clean (111) surface of bixbyite Y2O3, ligand transfer O* + MoF6 → O-MoF5* + F*, which hands F to a top Y atom (originally bonded to 5 O), cell area 1.94 nm² | transition-state theory on r2SCAN+rVV10 (remark: not checked against measurements; a higher saddle may lie on the way; the barrier may be largely the molecule's release from another site) | log10 of the rate coefficient in s⁻¹ for crossing the activation barrier from the adsorbed state, 150 °C: 5.6 | log10 of the rate coefficient in s⁻¹ for crossing the activation barrier from the adsorbed state, 250 °C: 7.0 | log10 of the rate coefficient in s⁻¹ for crossing the activation barrier from the adsorbed state, 350 °C: 8.0
ferroelectric o-phase (Pca21) HfO2 (111) layer between two grounded Ru (0001) contacts, 6 cation planes thick, hcp Ru strained to fit the film, abrupt single-domain model, polarization counted from cubic fluorite, polarized from bottom to top, with one O vacancy just above cation plane 1 from the bottom (by its place in the cubic fluorite), on a site that is threefold in the bulk, one per 45 Å², neutral cell | PBEsol with a finer k-mesh on r2SCAN+rVV10 geometries (remark: not checked against measurements; the vacancy moved to another sort of site, and these values are for that one) | vacancy creation energy referred to O2 at 0 K, with no correction: 3.52 eV
Co substituting for Ru at the coincidence interface of RuAl(110) with O-terminated α-quartz SiO2(0001), one solute atom per 1.26 nm², matched at 10:6 surface cells, rotated by 0°, SiO2 strained by 1.1% and -1% | RPBE (remark: the same calculation in r2SCAN missed its lab check; an idealized interface, with no sites tried inside the SiO2; the partner has distorted; the host has moments that may be an artifact; the interface was relaxed in a higher electronic state; the conductor would break within itself first; the fracture surfaces are metastable; the bare oxygen-rich face may have a lower form) | Rice-Wang embrittlement energy per solute atom, signed negative for embrittlers and positive for cohesion enhancers, solute ending up on the RuAl fracture surface: 0.71 eV
pristine (010) facet of β-phase Ga2O3, surface O atom (bonded to 2 Ga, and to Zr of the adsorbate; 0.1 Å below the adsorbate-free surface's top heavy atom; one of 2 alike) beside reacted ZrCl4 (split into Cl3Zr (on Ga and O) and Cl (on Ga)), adsorbed at a surface density of 0.73 × 10¹⁴ per cm² | r2SCAN+rVV10 (remark: the surface is metastable, as it has a lower form; other products may be lower) | smallest bonded O–Ga distance: 1.84 angstrom | distance from O to its farthest bonded Ga neighbor: 2.01 angstrom | substrate–adsorbate bond distance d(O–Zr): 2.10 angstrom
In-Ga-Zn oxide (amorphous, 10:1:1 metal atomic ratio), O atom (neighbours Zn at 1.88 Å (which has 3 O), In at 2.18 Å (5 O), In at 2.29 Å (6 O), In at 2.36 Å (6 O); 2.85 Å from the defect) at an O vacancy (charge +2; the missing O was bonded to 2 In and 1 Zn; nearest metals In at 2.4 Å, Zn at 2.5 Å, In at 2.6 Å, In at 3.3 Å and In at 3.6 Å), broadening of 1 eV, energy axis shifted so the ZnO peak matches experiment | r2SCAN with a full core hole (remark: not checked against measurements; a learned potential made the glass; the structure isn't a minimum in HSE06; includes a lasting rearrangement of the glass) | O K-edge absorption cross section at the 1st of 2 peaks: 0.87 Mb | O K-edge absorption cross section at the 2nd of 2 peaks: 0.90 Mb
baddeleyite-type HfO2, Hf-site Ti complexed with a N interstitial defect, charge +2, spin 1/2, about C1 symmetry, nucleus: Hf with 7 O at 2.06 to 2.28 Å and 1 N at 2.43 Å, 2.43 Å from the atom with the most spin | r2SCAN on HSE06 geometries (remark: the isotropic part lacks core polarization) | isotropic hyperfine coupling constant of ¹⁷⁷Hf: -8.15 MHz | axial part (A∥ − A_iso)/2 of the ¹⁷⁷Hf hyperfine tensor: -0.67 MHz
atomic I adsorbed on Si-terminated C54-TiSi2(111) precovered with 3.9 (Cp) per nm², 1.82 nm² cell | rev-vdW-DF2 (remark: this method missed its lab check on clean surfaces; the surface itself rearranges; the layer has a lower arrangement that the search missed) | binding energy to the surface (negative if bound): -2.14 eV
hexagonal La2O3 in P-3m1, Y on La's site next to a vacancy of O, charge -1, spin 1/2, on the O site with 6 La at a mean 2.73 Å, about C1 symmetry | PBEsol on HSE06 geometries (remark: this charge is never the stable one; the defect's images may have set the spin's place) | total spin population on the La atoms: 0.49 electrons | total spin population on the O atoms: 0.44 electrons | total spin population on the Y atoms: 0.07 electrons
In-Ga-Zn oxide (amorphous, 2:1:3 metal atomic ratio), Zn atom (bonded to 5 O; 2.44 Å from the defect) at interstitial H (charge -1; as a hydroxyl; nearest metals Zn at 2.4 Å, Ga at 2.4 Å, Zn at 2.4 Å, Zn at 2.7 Å and Ga at 3.1 Å) | LAK on r2SCAN geometries (remark: such values missed their lab check; a learned potential made the glass; it may ionize in a larger cell; metals trap two of the electrons, and in HSE06 such forms are almost never as stable as charge +1) | zinc-67 quadrupolar coupling C_Q: -10.0 MHz
vacancy-compensated Lu-doped Pca2₁ ZrO2, Lu on 6.25% of cation sites and vacancies on 1.56% of O sites, Zr30Lu2O63 SQS (one configuration), (111) film strained biaxially by 0%, collective polarization reversal, anions crossing the cation planes, Pbcm-mediated | PBEsol (remark: not checked against measurements) | polarization reversal barrier: 141.2 meV per formula unit | ΔE(reversed − initial), same dopant site occupancy: 1.9 meV per formula unit | ferroelectric polarization P_s along c, half of the total reversal 2P_s: 66.1 μC/cm²
SiC in P63mc, interstitial He at the Si core of the basal 30° Shockley partial, 4H polytype, Burgers vector 1/3⟨1-100⟩, line along ⟨11-20⟩, glide plane (0001), core structure: glide set, with its core atoms paired along the line, one defect per 12.3 Å of line | r2SCAN (remark: this method missed its lab check in Si) | binding energy to the dislocation in charge state 0 (positive = attractive): 0.63 eV
AlN, Al-site Li complexed with Al-site Si, charge 0, C1 symmetry, atom: the defect's Li, with 4 N as neighbours | r2SCAN | ω_E (stiffest axis, all other atoms clamped): 520 cm⁻¹ | ν̃_E (intermediate-stiffness axis, all other atoms fixed): 492 cm⁻¹ | single-atom vibrational frequency in the softest direction with all other atoms frozen: 349 cm⁻¹
the reaction SiH2Cl2* → SiH2Cl* + Cl* on Si-terminated IrSi(011) (axes b < a < c) precovered with 2.5 CH2CHCH2 per nm², 1.57 nm² cell | rev-vdW-DF2 (remark: DFT didn't follow the whole path) | d(Si–Cl) at the transition state for the bond being cleaved: 2.12 angstrom | transition-state imaginary-mode wavenumber with immobile slab atoms, sign dropped: 77 cm⁻¹ | net Bader charge on the adsorbate in the activated complex: -0.07 e | ZPE correction to the forward barrier: -0.02 eV
rocksalt-structured AlN with 8.33% of its cation sites taken by Sr and 8.33% by Zr, relaxed lattice parameters and positions (zero stress), one Al40Sr4Zr4N48 SQS, no configurational averaging | r2SCAN+rVV10 | volume per cation: 19.14 Å³
α-cristobalite SiO2(101) with 4.9 single silanols per nm², Cl atom (in Cl2Hf; bonded to Hf; accepting an H bond from O; one of 2 alike) of the adsorbed product of the step O-HfCl3* + H → O-HfCl2* + HCl (earlier: HfCl4 binds at O-H and loses Cl as HCl), coverage 0.61 per nm² | HSE06 ΔSCF on r2SCAN+rVV10 geometries (remark: not checked against measurements; the product may have lower forms) | Cl 2p3/2 core-electron binding energy shift (ΔCEBE) relative to Cl bound to Hf in an isolated HfCl4 molecule: -1.81 eV
ZnO (P63mc) with Br on 1.39% of the O sites (5.9×10²⁰ cm⁻³), periodic array of neutral dopants, at the undoped r2SCAN lattice, no spin-orbit coupling | r2SCAN (remark: not checked against measurements) | number of delocalised electrons contributed per dopant: 1
the gas-phase protolysis Al(CH3)2Cl + HBr → Al(CH3)2Br + HCl | ωB97M-V//ωB97X-D3(BJ) (remark: this method missed its lab check on activation energies; the saddle lies below the separated products) | activation enthalpy at 298 K relative to the separated reactants on the singlet surface: -10.6 kJ/mol
BN in F-43m, Cr migration by the interstitial mechanism, path: the lowest for long-range travel, charge +2 | PBEsol (remark: not checked against measurements) | diffusion energy barrier: 2.07 eV | migration volume (positive if pressure raises the barrier): 1.2 Å³ | biaxial strain sensitivity of the activation energy for migration, (001) plane, tension positive, signed minimum over orientations: -53 meV/% | rate of change of the diffusion barrier with equibiaxial tensile strain in the (001) plane, highest value over orientations: -26 meV/% | smallest signed change in migration barrier per unit tensile strain over all orientations, uniaxial stress along [110]: -217 meV/% | upper limit over orientations of the slope of hopping barrier versus tensile strain, uniaxial loading along [110]: 191 meV/%
the reaction MoBr4* → MoBr3* + Br* on Si-terminated Mo3Si(110) precovered with 7.4 CH3 per nm², 1.35 nm² cell | optB88-vdW//rev-vdW-DF2 (remark: the same calculation in rev-vdW-DF2 missed its lab check on clean surfaces' barriers; the layer has a lower arrangement that the search missed; the barrier may be far too high, as the top wasn't joined to the reactant; any barrier to entering the layer is left out; no saddle, as the path falls straight to the products) | E_max(proposed path) − E(gas-phase reactant): 0.42 eV
amorphous In-Ga mixed oxide with a molar In-to-Ga ratio of 3:1, In atom (bonded to 6 O; 2.73 Å from the defect) at interstitial H (charge +1; as a hydroxyl; nearest metals Ga at 2.2 Å, In at 2.6 Å, In at 2.6 Å, In at 2.7 Å and In at 2.7 Å) | r2SCAN (remark: not checked against measurements; a learned potential made the glass; without the cell's charged background, about 0.2 eV higher per unit of positive charge; with the core hole its sign may differ) | initial-state ΔBE(In 1s) vs. the In mean in the defect-free film: -0.22 eV | defect-induced initial-state shift in the In 1s binding energy of the same atom: 0.14 eV
TaC in Fm-3m, dissolved Hf, rich limits set by the pure elements or spontaneous vacancies, ignoring other compounds | PBEsol on r2SCAN geometries (remark: the same calculation in r2SCAN missed its lab check) | Ta-rich equilibrium activation enthalpy of diffusion via V_Ta, with its most stable site as the zero of energy: 8.99 eV | activation energy for Ta-vacancy-mediated diffusion at equilibrium under C-rich conditions, referenced to the most stable site: 8.56 eV
initially bare Cu(111), then modified (added I: 6.1 per nm²), recoil ejection of I from the surface, kick along the outward normal to the I atom, which has 3 I-Cu bonds to the surface and is outermost, 0.66 nm² cell at 0 K | PBEsol on r2SCAN geometries (remark: the same calculation in r2SCAN missed its lab check on differences between elements' cohesive energies) | neutral I removal energy at frozen geometry: 3.08 eV
polar Pca2₁ phase of HfO2 with 12.5 cat.% La and compensating vacancies on 3.12% of O sites, the La filling adjacent cation planes perpendicular to b in turn, Hf28La4O62 supercell, cell shape and volume relaxed to zero stress | LDA (remark: not checked against measurements) | direction-averaged optical permittivity: 5.09
Ru(0001) slab with H adatoms in threefold fcc sites at full monolayer coverage, C atom (in a molecule with no bond to the surface; bonded to 3 H and Si; one of 3 alike) of intact adsorbed SiMe3(NMe2), adsorbed at a surface density of 0.99 × 10¹⁴ per cm² | PBEsol ΔSCF on r2SCAN+rVV10 geometries (remark: its lab check passed, but had no case like this; the hole is probably overscreened in this small cell) | C 1s binding energy (referenced to the Fermi level, calibrated to one measured line): 283.80 eV
bond-breaking attack of HF with H3O⁺ on the Si–Si bond of the Si model cluster SiH(OH)2-SiH3 in water, associative mechanism, 3 additional explicit waters, preformed etchant complex at 1 mol/L | DLPNO-CCSD(T)/CBS//B3LYP-D4 plus ωB97M-V/SMD solvation (remark: this method missed its lab check; the change with temperature is unreliable) | log10 of the Eyring rate constant per bond (s⁻¹) at 80 °C and 1 M preassociated etchant: -4.4
an O vacancy near the interface of orthorhombic HfO2(100) on amorphous SiO2, 3.0 Å into the orthorhombic HfO2 from interface 2, at a site bonded to 4 Hf, Fermi level at the VBM of orthorhombic HfO2, against O2 molecules | HISS (remark: one site in one model; not checked against measurements) | formation energy of the +1 charge state: 1.97 eV | formation energy of the 0 charge state: 6.67 eV | formation energy of the -1 charge state: 12.78 eV | formation energy of the -2 charge state: 18.63 eV
amorphous InGaZnO4 with a surface OH density of 6.9 nm⁻², band of the O-H stretch of hydrogen-bonded OH bonded to Ga and In (one mode per cell) at the reacting site after the step O-H* + O-AlCl2* → (O)2AlCl* + HCl (earlier: AlCl3 monomer binds at O-H and loses Cl as HCl), simulation cell of 1.2 nm² | r2SCAN+rVV10 (remark: not checked against measurements; one small patch, and a learned potential made the glass; other bonds also changed, which the equation doesn't show; the product may have lower forms) | surface-normal component of the infrared intensity per cell: 39 km/mol
In-Ga-Zn oxide (amorphous, 1:3:6 metal atomic ratio), O atom (bonded to 1 In and 3 Zn; 2.81 Å from the defect) at an O vacancy with one H 3.6 Å away (charge -1; as H on metal; the missing O was bonded to 4 Zn; the metals nearest to the vacant site are Zn at 1.6 Å, In at 1.6 Å, Zn at 1.9 Å, Zn at 3.3 Å and Zn at 3.5 Å) | r2SCAN (remark: such values missed their lab check; a learned potential made the glass; metals trap two of the electrons, and in HSE06 such forms are almost never as stable as charge +1) | ¹⁷O C_Q: -1.53 MHz | η_Q: 0.67
amorphous In-Zn mixed oxide with a molar In-to-Zn ratio of 1:5, Zn atom (bonded to 4 O; 3.78 Å from the defect) at interstitial H (charge -1; as a hydroxyl; nearest metals Zn at 2.3 Å, Zn at 2.5 Å, Zn at 2.5 Å, Zn at 2.5 Å and In at 2.8 Å) | LAK on r2SCAN geometries (remark: such values missed their lab check; a learned potential made the glass; it may ionize in a larger cell; metals trap two of the electrons, and in HSE06 such forms are almost never as stable as charge +1; includes a lasting rearrangement of the glass) | zinc-67 quadrupolar coupling C_Q: 11.9 MHz
NbAl3 in I4/mmm, B bound to the Al vacancy, B–vacancy complex on the most favourable inequivalent Al site, first shell 4 Nb and 8 Al, with vacancy formation, B drawn from solid α-rhombohedral B, Al reservoir the pure element | PBEsol on rescaled r2SCAN geometries (remark: not checked against measurements) | solution energy without ZPE correction: 1.82 eV
(110) face of alpha-PdCl2, reaction Pd(OCH3)* + Cl* → Pd vacancy + PdCl(OCH3)(g) at a top Pd atom (originally bonded to 4 Cl), cell area 1.55 nm² | HSE06-D3(BJ)//r2SCAN+rVV10 (remark: not checked against measurements) | desorption energy of the volatile etch product: 5.38 eV
wurtzite GaN in P63mc, Ca on Ga's site next to Sc on Ga's site, charge +1, spin 1, about Cs symmetry, nucleus: Ga with 4 N at 1.93 to 1.95 Å, 4.66 Å from the atom with the most spin, mean of 2 alike | PBEsol on HSE06 geometries | spin density integrated over the atom's Voronoi cell: 0.003 electrons